orthorhombic Al3Sc4Ge (Pmm2, #25) by DFT (r2SCAN) -> ω_p 3.09 eV, rms electron group velocity at E_F 3.16 ×10⁵ m/s, ρλ 17.0 ×10⁻¹⁶ Ω m², smallest intraband plasma frequency 2.42 eV, largest principal plasma frequency 4.02 eV, resistivity–mean free path product along the best axis 10.4 ×10⁻¹⁶ Ω m²
tetragonal Rh9TaSc2 (P4/mmm, #123) by DFT (r2SCAN) -> ω_p 5.06 eV, rms electron group velocity at E_F 4.19 ×10⁵ m/s, ρλ 9.08 ×10⁻¹⁶ Ω m², smallest intraband plasma frequency 4.77 eV, largest principal plasma frequency 5.20 eV, resistivity–mean free path product along the best axis 8.47 ×10⁻¹⁶ Ω m²
tetragonal AgRhCa4 (P4/mmm, #123) by DFT (r2SCAN) -> ω_p 2.97 eV, rms electron group velocity at E_F 5.28 ×10⁵ m/s, ρλ 30.1 ×10⁻¹⁶ Ω m², smallest intraband plasma frequency 2.88 eV, largest principal plasma frequency 3.01 eV, resistivity–mean free path product along the best axis 29.3 ×10⁻¹⁶ Ω m²
orthorhombic Al5CuV6 (Immm, #71) by DFT (r2SCAN) -> ω_p 2.87 eV, rms electron group velocity at E_F 4.12 ×10⁵ m/s, ρλ 26.1 ×10⁻¹⁶ Ω m², smallest intraband plasma frequency 2.46 eV, largest principal plasma frequency 3.46 eV, resistivity–mean free path product along the best axis 19.0 ×10⁻¹⁶ Ω m²
tetragonal SnMgSr (P4/nmm, #129) by DFT (r2SCAN) -> ω_p 0.61 eV, rms electron group velocity at E_F 3.29 ×10⁵ m/s, ρλ 481 ×10⁻¹⁶ Ω m², smallest intraband plasma frequency 0.25 eV, largest principal plasma frequency 0.73 eV, resistivity–mean free path product along the best axis 343 ×10⁻¹⁶ Ω m²
hexagonal Al2AuMg6 (P-62m, #189) by DFT (r2SCAN) -> ω_p 5.31 eV, rms electron group velocity at E_F 7.45 ×10⁵ m/s, ρλ 14.1 ×10⁻¹⁶ Ω m², smallest intraband plasma frequency 4.82 eV, largest principal plasma frequency 6.17 eV, resistivity–mean free path product along the best axis 11.5 ×10⁻¹⁶ Ω m²
orthorhombic MoNbTa2S8 (Pmm2, #25) by r2SCAN+rVV10 -> ω_p 1.27 eV, rms electron group velocity at E_F 2.40 ×10⁵ m/s, ρλ 78.2 ×10⁻¹⁶ Ω m², smallest intraband plasma frequency 0.14 eV, largest principal plasma frequency 1.66 eV, resistivity–mean free path product along the best axis 44.9 ×10⁻¹⁶ Ω m²
orthorhombic La3P2Te (Immm, #71) by r2SCAN+rVV10 -> ω_p 3.46 eV, rms electron group velocity at E_F 6.52 ×10⁵ m/s, ρλ 27.3 ×10⁻¹⁶ Ω m², smallest intraband plasma frequency 3.21 eV, largest principal plasma frequency 3.64 eV, resistivity–mean free path product along the best axis 25.4 ×10⁻¹⁶ Ω m²